Calculated properties

According to PBEsol on HSE06 geometries, C<sub>O</sub>–Cu<sub>i</sub> in corundum (aluminium oxide) (charge +1, spin 1, about C1 symmetry, nucleus: Cu with 1 C at 1.89 Å, 5 O at 1.98 to 2.11 Å and 2 Al at 2.21 to 2.27 Å, part of the defect, 1.89 Å from the atom with the most spin) has an integrated spin magnetization in the atom's Voronoi volume of 0.474 electrons.
According to ωB97M-V/SMD//B3LYP-D4, Si-Si bond oxidation by H<sub>2</sub>O<sub>2</sub> in water (silicon cluster model SiF<sub>3</sub>-SiH<sub>2</sub>SiH<sub>3</sub>) (1 M etchant, +3 explicit H2O, multi-step oxidation) (remark: this method missed its lab check; the change with temperature is unreliable) has an activation free energy at 80 °C (largest rise from the reactants or any earlier minimum) of 69.4 kJ mol⁻¹ and a log10 of the per-bond transition state theory rate in s⁻¹ at 80 °C in 1 M etchant of 2.6.
At the rev-vdW-DF2 level, the band of the symmetric Mo-O stretch of O bonded to Mo (one mode per cell) at the reacting site after the step O-H* + MoO2Cl2 → O-MoO2Cl* + HCl on a-InGaZnO<sub>4</sub> terminated by OH at an areal density of 6.9 nm⁻² (computational cell 1.2 nm² in area) (remark: one small patch, and a learned potential made the glass; the product may have lower forms) shows a d<sub>avg</sub> of the bonds involved in the stretching mode of 1.708 Å.
At the DFT (r2SCAN) level, titanium monoaluminide [P4/mmm, no. 123] (L1₀ structure, [110] tensile loading, all other stress components relaxed) (remark: past the first instability in r2SCAN) shows a transverse strain along [001] at 16.2% tensile strain of -9.6 % and a transverse strain along [001] at 17.5% tensile strain of -11.0 %.
According to r²SCAN+rVV10, the reaction Ga* + 3 F* + pyridine(g) → Ga vacancy + GaF3(py)(g) (py = pyridine) at a top Ga atom (originally bonded to 5 F) on GaF<sub>3</sub>(01-12) at its fivefold site (periodic surface cell, 2.01 nm² in area) (remark: not checked against measurements) has an overall energy of reaction per atom etched of 2.89 eV.
According to B3LYP-D4/C-PCM with no outer waters, [Sn(C<sub>2</sub>H<sub>7</sub>NO)(OH)(H<sub>2</sub>O)]⁺ dissolved in water (distorted seesaw, singlet, ligand bound by 1 alcohol OH and 1 amine N, protonated at coordinated alcohol O; ligand, in any protonation state: ethanolamine) has an O-H bond distance (most positive H) of 0.972 Å, a ZPVE of 360.2 kJ mol⁻¹ and a CN(Sn) of 4.
At the DFT (PBEsol) level, the band of the Ge-H stretch of GeH bonded to Ge and two Si (one mode per cell) at the reacting site before the step O-H* + Hf(NMe2)4 → O-Hf(NMe2)3* + HNMe2 on Si<sub>0.5</sub>Ge<sub>0.5</sub>(100), with OH on each dimer's Si and H on its Ge, on alternate sides of the row (computational cell 1.2 nm² in area) (remark: not checked against measurements; one random arrangement of the alloy) shows an IR intensity per cell with the field normal to the surface of 28 km/mol.
According to LC-ωPBE-D3(BJ)/SMD//B3LYP-D4, the wet-etch reaction in which aqueous HF<sub>2</sub>⁻ breaks the Si-Si bond of silicon modeled as a Si(SiH<sub>3</sub>)F<sub>2</sub>-SiH<sub>3</sub> cluster (1 extra explicit H2O, 1 M etchant, associative mechanism) (remark: this method missed its lab check; the change with temperature is unreliable; with so few waters the barrier may be far off) has a log10 of the per-bond transition state theory rate in s⁻¹ at 80 °C in 1 M etchant of 0.0.
According to HSE06 on r²SCAN geometries, an In atom (bonded to 6 O; 3.18 Å from the defect) at interstitial H (charge -1; as a hydroxyl; nearest metals In at 2.7 Å, In at 2.8 Å, In at 2.9 Å, In at 3.2 Å and In at 3.7 Å) in amorphous In<sub>2</sub>O<sub>3</sub> (remark: such values missed their lab check, which had only other elements; a learned potential made the glass; metals trap two of the electrons, and in HSE06 such forms are almost never as stable as charge +1) has a QCC C_Q for In-115 of 184 MHz.
According to DFT (r2SCAN), vacancy-mediated migration of magnesium in vanadium(III) nitride [P-6m2, no. 187] (substituting for V, as a complex with a vacant V site) (remark: not checked against measurements; a structure wasn't relaxed in its final electronic state; activation energies built on it missed their lab check) has an activation energy for migration within the (001) plane of 2.53 eV, an upper-bound activation energy for migration in three dimensions of 3.11 eV and an energy of the highest solute–vacancy exchange transition state above the lowest-energy solute–vacancy pair of 1.04 eV.
According to rev-vdW-DF2//r²SCAN+rVV10, the ligand transfer F* + Ga(NMe2)3 → NMe2* + GaF(NMe2)2, which hands NMe2 to a top Ga atom (originally bonded to 3 F and 2 O) on fluorinated β-Ga<sub>2</sub>O<sub>3</sub>(010) with 11.6×10¹⁴ F/cm² (periodic surface cell, 1.37 nm² in area) (remark: not checked against measurements; the surface is metastable, as it has a lower form) has a reactant adsorption energy before reaction (negative means binding) of -3.37 eV, an overall reaction energy, separated reactants to separated products of -1.26 eV, a reaction energy to the adsorbed products, referenced to the separated reactants, excluding desorption of -3.27 eV and a desorption energy of the gaseous reaction product of 2.01 eV.
At the r²SCAN ΔSCF on r²SCAN+rVV10 geometries level, an O atom (bonded to C, and to Al of the surface; O-C 1.21 Å, O-surface Al 1.87 Å; one of 2 alike) of intact adsorbed Mo(CO)6 on clean (10-10)-oriented AlN surface (surface concentration Γ = 1.08 nm⁻²) (remark: not checked against measurements; a bond of the surface opens) shows a ΔE<sub>B</sub>(O 1s) vs. O bonded to C in gas-phase molybdenum hexacarbonyl of -1.74 eV, an initial-state part of the O 1s shift (relative to O bonded to C in gaseous hexacarbonylmolybdenum) of -0.44 eV and a final-state (screening) part of the O 1s shift (relative to O bonded to C in gaseous hexacarbonylmolybdenum) of -1.30 eV.
According to HSE06-D3//r²SCAN+rVV10, MeOH adsorbed on β-Si3N4(0001) with 6.0 Cl and 6.0 NH per nm² (molecular adsorption, coverage 0.67 nm⁻²) (remark: not checked against measurements) has a ΔE<sub>ads</sub> (negative means binding) of -0.23 eV.
At the optB88-vdW//rev-vdW-DF2 level, Co(EtCp)2 adsorbed on Si-terminated CoSi2(111) precovered with 8.1 H per nm² (slab area 1.49 × 10⁻¹⁴ cm² per cell) (remark: the same calculation in rev-vdW-DF2 missed its lab check on clean surfaces; includes a transfer of charge that depends on the cell, and is probably overstated; the layer has a lower arrangement that the search missed; it binds differently on the clean surface) shows a ΔE<sub>ads</sub> relative to the clean surface (positive = weaker adsorption) of 0.34 eV.
At the harmonic transition-state theory on RPBE//rev-vdW-DF2 level, Co(CO)<sub>3</sub>(NO)* → Co(CO)<sub>3</sub>* + NO* on the Co/Si-terminated CoSi(100) surface with 20.5 preadsorbed Co atoms/nm² (slab area 1.17 × 10⁻¹⁴ cm² per cell) (remark: an adsorbed state may be short-lived; it may split as it lands; may be too fast, as any rise to the separated fragments isn't counted) shows a log10 k<sub>fwd</sub> (s⁻¹) at 200 °C of 12.6, a log10 k<sub>fwd</sub> (s⁻¹) at 300 °C of 12.8 and a log10 k<sub>fwd</sub> (s⁻¹) at 400 °C of 12.9.
At the PBEsol on r²SCAN+rVV10 geometries level, a nonpolar o-phase (Pbcn) ZrO<sub>2</sub> (010) film with 6 layers of metal ions and vacuum on both sides (indexed in a 5.0 × 5.6 × 5.2 Å basis, double-sided H<sub>2</sub>O adsorption, 1 per side per 26 Å² cell) (remark: not checked against measurements; the Pbcn crystal isn't quite a minimum; it may have no barrier to the lower form; sensitive to the arrangement of H; only metastable) shows an absolute difference in E<sub>vac</sub> between the top and bottom surfaces of 0.01 eV.
According to r²SCAN with half a core hole, an O atom (neighbours Zn at 1.93 Å (which has 3 O), In at 2.19 Å (6 O), In at 2.20 Å (6 O), In at 2.32 Å (5 O); 2.56 Å from the defect) at an O vacancy (charge +2; the missing O was bonded to 2 In and 2 Zn; nearest metals Zn at 2.4 Å, In at 2.5 Å, Zn at 2.7 Å, In at 2.8 Å and Zn at 2.9 Å) in In-Zn-O in the amorphous phase (In:Zn at. ratio 1:1) (spectral broadening 1 eV, measured ZnO peak used as the energy calibration standard) (remark: such values missed their lab check; a learned potential made the glass) has a leading-edge position of the O K-edge XAS at σ<sub>abs</sub> = 0.25 Mb of 531.19 eV, a spectral centroid E<sub>c</sub> of the oxygen K-edge absorption in the range 528 to 548 eV of 538.51 eV, an energy position of peak 1 of 3 in the O K-edge X-ray absorption near-edge structure of 533.0 eV, an O K-edge NEXAFS peak energy (2nd peak out of 3) of 536.5 eV and an O K-edge XANES peak position (peak 3 of 3) of 539.4 eV.
According to LAK on r²SCAN geometries, 4H-SiC (P63mc) doped with sulfur to 1.3×10²¹ cm⁻³ (2.78% of the carbon sites) (periodic dopant array (neutral), hexagonal site, first shell 4 Si, lattice not relaxed for doping (undoped r2SCAN), Cs point group at the site, without SOC) (remark: not checked against measurements; another form is close in energy, and other methods may prefer it; one dopant per cell can't show mixed charge states) has a host-band free-carrier count per dopant of 0.00.
According to DFT (r2SCAN), wurtzite AlN alloyed with Zn and Ge at 12.5% and 12.5% of the cation sites, respectively (zero stress, one Al<sub>36</sub>Zn<sub>6</sub>Ge<sub>6</sub>N<sub>48</sub> SQS supercell, best unconstrained minimum-energy path found for switching 48 f.u.) (remark: not checked against measurements) has a ΔE<sub>sw</sub> (switching barrier) of 85.3 meV per formula unit.
At the HSE06 on r²SCAN geometries level, the metal atom (of those within 4 Å) whose 1s level changes most at an O vacancy (charge +2) in Ga-Zn-O in the amorphous phase (Ga:Zn at. ratio 1:2) (remark: such values missed their lab check; a learned potential made the glass; most sites include a lasting rearrangement of the glass) shows an average magnitude of C_Q(⁶⁷Zn) over 25 such Zn sites of 41.1 MHz, a smallest absolute ⁶⁷Zn NQCC (C_Q) of 25 sites with Zn in that position of 8.3 MHz, a 25-site maximum of the magnitude of C_Q = eQV_zz/h for Zn-67 where the atom in question is Zn of 59.1 MHz, a standard deviation (1σ) of the magnitude of the ⁶⁷Zn quadrupolar coupling constant C_Q over 25 Zn sites of 15.3 MHz, a mean abs(C_Q) of ⁶⁷Zn over 14 sites coordinated by 3 O of 51.9 MHz and a mean abs(C_Q) of ⁶⁷Zn over 11 sites coordinated by 4 O of 27.3 MHz.
At the RPBE//rev-vdW-DF2 level, O<sub>2</sub> adsorbed on the Al/Cu-terminated (101) surface of θ-CuAl<sub>2</sub> (remark: the same calculation in rev-vdW-DF2 missed its lab check; some starts fell apart, so it may be short-lived) shows a binding energy to the surface (negative if bound) of -2.34 eV and a formation energy w.r.t. H<sub>2</sub>O(g) + H<sub>2</sub>(g) of 2.39 eV.
According to r²SCAN+rVV10//rev-vdW-DF2, the elementary step HCHO* ⟶ CH<sub>2</sub>* + O* on a Ru(0001) surface precovered with hexafluoroacetylacetonate at 1.3 nm⁻² (1.59 nm² cell, hfac: hexafluoroacetylacetonate) (remark: not checked against measurements) has a reaction energy at infinite separation of the adsorbed species of -1.39 eV.
According to HSE06 ΔSCF on r²SCAN geometries, a Zn atom (neighbours O at 1.94, 2.02, 2.03 and 2.15 Å; nearest metal Zn at 2.84 Å; 2.38 Å from the defect) at interstitial H (charge +1; as a hydroxyl; nearest metals Zn at 2.2 Å, Zn at 2.4 Å, Zn at 2.6 Å, Zn at 2.7 Å and In at 2.8 Å) in In-Zn-O in the amorphous phase (In:Zn at. ratio 1:5) (remark: not checked against measurements; a learned potential made the glass; without the cell's charged background, about 0.2 eV higher per unit of positive charge) has a Zn 2p BE shift vs. mean Zn BE of the defect-free film of 0.43 eV.
At the r²SCAN+rVV10//rev-vdW-DF2 level, acac ligand detachment from Ir(acac)3* to give Ir(acac)2* + acac* on Ir(111) with Al preadsorbed at 11.2 × 10¹⁴ atoms/cm² (1.61 nm² cell, acac: acetylacetonate) (remark: the same calculation in rev-vdW-DF2 missed its lab check on clean surfaces' barriers; the surface itself rearranges; the layer rearranges into a higher form than its reference, and a lower one may exist; the search may have missed a lower arrangement of the layer; DFT didn't follow the whole path) shows an activation barrier relative to the adsorbed reactant of 0.51 eV and an apparent activation barrier, referenced to the gas-phase reactant of -3.69 eV.
According to DFT (r2SCAN), niobium(III) nitride [Fm-3m, no. 225] (pulled along [111] under a steady isostatic pressure of 8 GPa, otherwise free to deform, stress and strain zeroed after pressurization) (remark: in r2SCAN the structure is unstable, or nearly so, even before it's strained) has a strain enthalpy at 25% tensile strain of 368.5 meV per atom, a strain enthalpy at 27.5% tensile strain of 458.4 meV per atom, a strain enthalpy at 30% tensile strain of 558.5 meV per atom, a strain enthalpy at 32.5% tensile strain of 668.0 meV per atom, a strain enthalpy at 35% tensile strain of 786.7 meV per atom and a strain enthalpy at 37.5% tensile strain of 913.6 meV per atom.
According to PBEsol on HSE06 geometries, a Ge vacancy (charge 0; 4.9 Å into the Si0.5Ge0.5 from the interface; nearest its centre are Ge at 2.0 Å, Si at 2.0 Å and Ge at 2.1 Å) in a stack of heteroepitaxial Si<sub>0.5</sub>Ge<sub>0.5</sub> on Si(001) constrained to the substrate's in-plane lattice constant (remark: atoms' shifts narrowly missed their lab check; one small model of the interface) has a defect-induced Si 2p BE shift in the initial-state approximation (one atom, 4.4 Å from the defect center) of 0.03 eV.
According to hybrid DFT (HSE06), a Ga-site vacancy close to the interface of SiO<sub>2</sub> on the polar GaN faces (1.2 Å inside GaN from its N-polar (000-1) interface with SiO<sub>2</sub> (interface 2), bonded to 4 N) (remark: one site in one model) has a net spin polarization N↑ − N↓ in charge state 0 of 1 μ_B, a shortest N-N distance across the vacancy in charge state 0 of 1.16 Å and a highest Hirshfeld atomic spin density, on N, q = 0 of 0.53 μ_B.
According to transition-state theory on rev-vdW-DF2, a single Ir atom adsorbed on monolayer 1T-ZrS<sub>2</sub> (remark: the same calculation in r2SCAN+rVV10 missed its lab check on barriers; the prefactor is assumed, and may be tenfold off) has an adatom hop rate per path along the easy diffusion direction at 25 °C of 1200 s⁻¹, an adatom hop rate per path along the easy diffusion direction at 100 °C of 140000 s⁻¹, an adatom hop rate per path along the easy diffusion direction at 250 °C of 3.2e+07 s⁻¹ and an adatom hop rate per path along the easy diffusion direction at 400 °C of 7.1e+08 s⁻¹.
According to DFT (r2SCAN), a Zn atom (bonded to 4 O; 3.52 Å from the defect) at an O vacancy holding one H (charge +1; as H on metal; the missing O was bonded to 1 Ga and 2 Zn; nearest metals Zn at 1.7 Å, Zn at 1.8 Å, Ga at 2.9 Å, Zn at 3.0 Å and Zn at 3.5 Å) in Ga-Zn-O in the amorphous phase (Ga:Zn at. ratio 1:5) (remark: such values missed their lab check; a learned potential made the glass; the sign means little, as η is near 1) has a ⁶⁷Zn NQCC (C_Q) of -17.0 MHz and an asymmetry parameter η of the electric field gradient tensor of 0.93.
At the HISS + one-dimensional multiphonon theory with HSE06 coupling level, Hf<sub>Si</sub>–Na<sub>i</sub> in α-quartz silicon(IV) oxide [P3<sub>2</sub>21, no. 154] (total magnetic moment 0 μB for q = +1 and 1 μB for q = 0) (remark: one charge is never the lowest (negative U); the carrier changes its orbital on the way; from an extrapolated curve; near or past the s-wave limit, so it only shows fast capture; such values missed their lab check badly, and real capture can be far faster) shows a direct non-radiative multiphonon capture cross-section for electrons at 300 K, defect initially in charge state +1 of 2.5e-12 cm².
At the HSE06+D3(BJ) level, interstitial oxygen close to the interface of a-HfO<sub>2</sub> on 1L MoS<sub>2</sub> (interface 2, depth 3.7 Å into a-HfO<sub>2</sub>, CN(Hf) = 1 and CN(O) = 1 for charge +1, CN(Hf) = 3 for charge -2) (remark: one site in one model; a metastable level; not converged with the cell's size; its depth differs with its charge; this method missed its lab check) shows a CTL (-1/-2) referenced to the VBM of single-layer MoS<sub>2</sub> of 0.66 eV, a (-1/-2) charge transition level relative to the monolayer MoS<sub>2</sub> CBM, measured downward of 1.46 eV, a (-1/-2) charge transition level above the VBM of amorphous HfO<sub>2</sub> of 1.53 eV and a CTL (-1/-2) depth below the a-HfO<sub>2</sub> CBM of 4.03 eV.
At the ωB97M-V/SMD//B3LYP-D4 level, aqueous Si-O scission with HF as the etching species (Si(OH)F<sub>2</sub>-OSiH<sub>3</sub> cluster for SiO<sub>2</sub>) (6 extra explicit H2O, [etchant] = 1 M, associative pathway) (remark: this method missed its lab check) shows an activation free energy at 25 °C (largest rise from the reactants or any earlier minimum) of 35.7 kJ mol⁻¹, a log10 of the per-bond transition state theory rate in s⁻¹ at 25 °C in 1 M etchant of 6.5 and a log k<sub>2</sub> (Eyring, per bond, k<sub>2</sub> in M⁻¹ s⁻¹, 25 °C, infinite dilution) of 6.5.